First-principles data

C substituting for Zn in spinel ZnGa2O4 [Fd-3m] (1 in 4) was studied in DD-RSH-CAM, where its calculated gap between filled and empty levels equals 2.858 eV.
Neutral C_i in Ru2CuAl3 [P4/nmm] (24 atoms per supercell) was studied in r2SCAN, where its density of states within about 0.4 eV of the Fermi level equals 0.348 states/eV per atom.
Mn7FeB8 [Cm] was studied in r2SCAN, where its net magnetic moment equals 1.00 μB per atom.
Within r2SCAN+rVV10, Bi_Mn in MgMnHfSe4 [Imma] (substitution level 1/4) (remark: doubtful: it includes the strain energy of another functional's geometry) is found to have a substitution energy of 1.76 eV.